| compound | space group | case | theory | remark | result |
|---|---|---|---|---|---|
| the gas-phase ligand exchange RuHCl3 + SiH4 → RuH2Cl2 + SiH3Cl | - | - | transition-state theory with Eckart tunneling on CCSD(T)//ωB97X-D3(BJ) | not checked against measurements; a ground state's spin is unsure; spin-contaminated; needs a change of spin, so may be far slower; a path in another spin may be far faster; its basis overbinds saddles with such heavy atoms, so the barrier is probably too low | log10(k_∞/cm³ molecule⁻¹ s⁻¹) at 100 °C on the singlet surface -14.7; log10(k_∞/cm³ molecule⁻¹ s⁻¹) at 200 °C on the singlet surface -14.4; log10(k_∞/cm³ molecule⁻¹ s⁻¹) at 300 °C on the singlet surface -14.2; log10(k_∞/cm³ molecule⁻¹ s⁻¹) at 400 °C on the singlet surface -14.0 |
| reaction Ru(CH3)Cp(CO)2* → Ru(CH3)(CO)2* + (Cp)* on Ru(0001) precovered with 7.5 CO per nm² | - | 1.59 nm² cell | r2SCAN+rVV10//rev-vdW-DF2 | the same calculation in rev-vdW-DF2 missed its lab check on clean surfaces' barriers; the barrier may be too high, as the path starts above the reactants' lowest state; the path may rise further; only an estimate, as no saddle converged | activation energy from the adsorbed reactant 1.24 eV; E_TS − E(gas-phase reactant) -1.73 eV |
| diffusion of the pair of substitutional O and a vacancy on N sites along the (11-22) twin boundary in WC-type TaN | - | - | r²SCAN | not checked against measurements | segregation energy of the defect from the TaN lattice interior (negative = trapped at the boundary) -2.52 eV |
| amorphous oxide of Ga and Zn in the atomic ratio 2:1 | - | O atom (bonded to 3 Ga; 3.53 Å from the defect) at interstitial H (charge +1; as a hydroxyl; nearest metals Zn at 2.3 Å, Ga at 2.4 Å, Ga at 2.9 Å, Zn at 3.0 Å and Ga at 3.1 Å) | r²SCAN | not checked against measurements; a learned potential made the glass; includes a lasting rearrangement of the glass; without the cell's charged background, about 0.2 eV higher per unit of positive charge; with the core hole its sign may differ | ΔE_B(O 1s, initial state) with respect to the pristine-film O average 0.90 eV; O 1s BE shift (initial state only, same atom, defective minus pristine) -0.03 eV |
| (101)-oriented alpha-cristobalite SiO2 with a silanol number of 4.9 OH/nm2 (all single silanols) | - | reaction Zn-O-H* + SiH3(NiPr2) → Zn-O-SiH3* + HNiPr2 (next cycle's ligand exchange; following O-H* + ZnMe2 → O-ZnMe* + CH4 and then O-ZnMe* + H2O → O-Zn(OH)* + CH4; the grafted Zn is bonded to one O and one OH of the surface), 1.63 nm² cell | r2SCAN+rVV10 | the reference surface relaxed to a lower form | top of the slab's occupied states referenced to vacuum before the step -7.32 eV; pre-reaction slab LUMO (vs. vacuum) -1.64 eV; highest occupied orbital energy E_HOMO of the reacted slab (vacuum level at zero, any gaseous product desorbed) -7.35 eV; vacuum-aligned lowest empty level of the slab after reaction and purge of any gaseous product -1.67 eV |
| the reaction AlH(CH3)2* → AlH(CH3)* + CH3* on Al/Ir-terminated IrAl(110) precovered with 2.9 PF3 per nm² | - | 1.02 nm² cell | harmonic transition-state theory on optB88-vdW//rev-vdW-DF2 | the same calculation in rev-vdW-DF2 missed its lab check on clean surfaces' barriers; a bond is so stretched that an adsorbate may be little more than its pieces; the layer rearranges into a higher form than its reference, and a lower one may exist | log10 of the forward rate constant in s⁻¹ at 200 °C 8.0; log10 of the forward rate constant in s⁻¹ at 300 °C 8.9; log10 of the forward rate constant in s⁻¹ at 400 °C 9.5; log10(k_rev/s⁻¹) at 300 °C, per site at unit coverages 5.6 |
| monoclinic zirconium oxide | P2_1/c | pair made of a vacancy on the oxygen sublattice and a niobium-on-zirconium substitution, charge -2, spin 1/2, on the O site with 4 Zr at a mean 2.21 Å, about C1 symmetry, nucleus: Zr with 6 O at 2.08 to 2.26 Å, 3.2 Å from the atom with the most spin | PBEsol on HSE06 geometries | hardly checked against measurements for such a metal; the isotropic part is numerically unsure by about 3 MHz; the isotropic part lacks core polarization | ⁹¹Zr isotropic hyperfine coupling constant 10.5 MHz |
| zinc-blende Si0.5Ge0.5 | - | pair made of a hydrogen interstitial defect and a gallium-on-silicon substitution, an ordered alloy, charge -1, spin 1/2, about Cs symmetry, nucleus: Ge with 4 Si at 2.39 to 2.40 Å, 5.81 Å from the atom with the most spin | PBEsol on HSE06 geometries | this charge is never the stable one; probably depends on the cell's size | Voronoi atomic spin population ρ 0.009 electrons |
| Ru solute at the CSL-matched Rh(111)‖Ti(0001) interface | - | one solute atom per 1.00 nm², matched at 16:13 surface cells, rotated by 13.9°, Ti strained by 1.6% and 1.6% | r²SCAN | this method missed its lab check; an idealized interface, with no sites tried inside the Ti; a lower structure may exist; the conductor would break within itself first | ΔW_sep per solute atom (Rice-Wang), solute on the Ti fracture surface, negative for embrittlement -0.21 eV; change in the Griffith work of interfacial separation due to the solute (solute on the Ti fracture surface) -0.03 J/m2 |
| hydroxylated monoclinic HfO2(-111), with 2.3 terminal OH, 2.3 bridging OH and 2.3 H2O per nm² | - | N atom (in C8H25N4Sn; bonded to 2 C and Sn, and to Hf of the surface) of reacted Sn(NMe2)4 (turned into C8H25N4Sn (with H from the slab, on Hf and O)), coverage 0.76 per nm² | PBEsol ΔSCF on r2SCAN+rVV10 geometries | its lab check passed, but had no case like this; other products may be lower | E_B(N 1s) (adsorbate-free surface E_vac = 0, calibrated to one experimental line) 403.07 eV |
| bare (110)-oriented Mo | - | band of the C-C stretch of CH bonded to two C, Mo and Pt (mixed with the bend of CH bonded to two C and three Mo; the higher in wavenumber of 2 such; one mode per cell) at the reacting site after the step Pt(MeCp)Me3 → Pt(MeCp)Me2* + Me*, 1.1 nm² cell | r2SCAN+rVV10 | such values missed their lab check in r2SCAN+rVV10; other bonds also changed, which the equation doesn't show; the product may have lower forms | harmonic vibrational wavenumber ν̃ 860 cm^-1 |
| aqueous SiF3-NHCH3 + OH⁻ reaction (Si–N cleavage, SiCN cluster model) | - | 3 further explicit waters, etchant at 1 mol/L, an alternative to the lowest path found, associative path | DLPNO-CCSD(T)/CBS//B3LYP-D4 plus ωB97M-V/SMD solvation | this method missed its lab check; ωB97M-V's Si-N barriers are far below those from measured etch rates | effective activation Gibbs energy at 25 °C (maximum rise above the lowest preceding minimum, reactants included) 44.0 kJ mol⁻¹ |